Simulation summary

clean (100) surface of silicon with buckled dimers in a p(2×2) arrangement, one impact of a neutral 12 eV H atom, incident along the normal, aimed at a point 0.1 Å from the middle of the widest gap between the top atoms, on a line that passes 2.00 Å from Si 1.4 Å below the top and 0.10 Å from Si 2.7 Å below the top, slab at 0 K, depths below the host's highest atom, negative above it
functional: r2SCAN molecular dynamics
remark: one trajectory, not a mean
projectile's kinetic energy 0.2 fs into the simulation: 12.17 eV
projectile's kinetic energy 1.5 fs into the simulation: 12.23 eV
projectile's kinetic energy 2.8 fs into the simulation: 12.36 eV
projectile's kinetic energy 4.1 fs into the simulation: 12.56 eV
projectile's kinetic energy 5.4 fs into the simulation: 8.11 eV
projectile's kinetic energy 6.4 fs into the simulation: 0.28 eV

bare W(100) surface, one impact of a neutral 25 eV He atom, normal impact, in-plane distance from the aim point 1.08 Å for outermost-layer W and 1.44 Å for W at depth 1.5 Å, sample at 0 K, depths referenced to the topmost host atom, negative outward
functional: r2SCAN molecular dynamics
remark: one trajectory, not a mean
projectile's kinetic energy 12.4 fs into the simulation: 18.27 eV
projectile's kinetic energy 15.1 fs into the simulation: 8.60 eV
projectile's kinetic energy 19.1 fs into the simulation: 5.88 eV
projectile's kinetic energy 20.6 fs into the simulation: 13.46 eV
projectile's kinetic energy 28.7 fs into the simulation: 11.32 eV
projectile's kinetic energy 33.5 fs into the simulation: 19.63 eV

bare monoclinic HfO2(-111), one impact of a neutral 5 eV Cl atom, incident along the normal, aimed at a point 0.1 Å from the highest Hf atom, on a line that passes 1.69 Å from O at the top and 0.10 Å from Hf 0.9 Å below the top, slab at 0 K, depths below the host's highest atom, negative above it
functional: r2SCAN molecular dynamics
remark: one trajectory, not a mean
projectile's kinetic energy 72.9 fs into the simulation: 2.72 eV
projectile's kinetic energy 90.2 fs into the simulation: 2.10 eV
projectile's kinetic energy 109.6 fs into the simulation: 1.76 eV

bare Pt(111) surface, one impact of a neutral 4 eV Xe atom, target at 0 K, bombarded at 45° to the normal, line of incidence 0.70 and 1.57 Å from two Pt atoms in the top surface plane, depth zero at the highest host atom, negative on the vacuum side
functional: r2SCAN molecular dynamics
remark: one trajectory, not a mean
projectile's kinetic energy 167.1 fs into the simulation: 1.60 eV
projectile's kinetic energy 179.1 fs into the simulation: 1.62 eV
projectile's kinetic energy 215.1 fs into the simulation: 2.26 eV
projectile's kinetic energy 251.1 fs into the simulation: 2.43 eV
projectile's kinetic energy 323.1 fs into the simulation: 2.41 eV
projectile's kinetic energy 359.1 fs into the simulation: 2.38 eV

graphite (0001), one impact of a neutral 5 eV Ar atom, polar angle of incidence 45°, impact parameters of 1.47 Å and 0.92 Å with respect to two first-layer C atoms, surface temperature 0 K, evaluated when the force on the projectile peaks
functional: r2SCAN molecular dynamics
remark: the total energy wasn't well conserved; one trajectory, not a mean
kinetic energy of the projectile: 2.57 eV

bare Cu(111), one impact of a neutral 50 eV Ar atom, incident along the normal, aimed at a point 0.1 Å from the highest Cu atom, on a line that passes 0.10 Å from Cu at the top and 1.36 Å from Cu 2.1 Å below the top, slab at 0 K, depths below the host's highest atom, negative above it
functional: r2SCAN molecular dynamics
remark: one trajectory, not a mean
projectile's kinetic energy 31.4 fs into the simulation: 4.22 eV
projectile's kinetic energy 44.1 fs into the simulation: 4.95 eV
projectile's kinetic energy 58.1 fs into the simulation: 5.17 eV
projectile's kinetic energy 70.9 fs into the simulation: 5.22 eV
projectile's kinetic energy 83.8 fs into the simulation: 5.23 eV

rearranged NH2/NH-functionalized a-Si3N4 surface, one impact of a neutral 5 eV H atom, normal incidence, impact parameters 1.12 Å to N (4.2 Å deep) and 0.41 Å to Si (5.2 Å deep), slab at 0 K, depth measured from the topmost host atom, positive inward
functional: r2SCAN molecular dynamics
remark: the total energy wasn't well conserved; one trajectory, not a mean; a learned potential made the glass
projectile's kinetic energy 55.4 fs into the simulation: 4.03 eV

monolayer of MoS2, one impact of a neutral 15 eV Ar atom, incident along the normal, aimed at a point 0.1 Å from the middle of the widest gap between the top atoms, on a line that passes 1.73 Å from S at the top and 1.87 Å from S at the top, slab at 0 K, depths below the host's highest atom, negative above it
functional: r2SCAN molecular dynamics
remark: one trajectory, not a mean
projectile's kinetic energy 78.1 fs into the simulation: 2.50 eV
projectile's kinetic energy 93.9 fs into the simulation: 4.97 eV
projectile's kinetic energy 106.7 fs into the simulation: 5.62 eV
projectile's kinetic energy 119.1 fs into the simulation: 5.69 eV

rearranged form of amorphous SiO2 with F, one impact of a neutral 25 eV Ar atom, incident along the normal, on a line that passes 0.56 Å from F 1.4 Å below the top and 0.92 Å from Si 2.3 Å below the top, slab at 0 K, at the moment of the greatest force on the projectile
functional: r2SCAN molecular dynamics
remark: the total energy wasn't well conserved; one trajectory, not a mean; a learned potential made the glass
kinetic energy of the projectile: 12.70 eV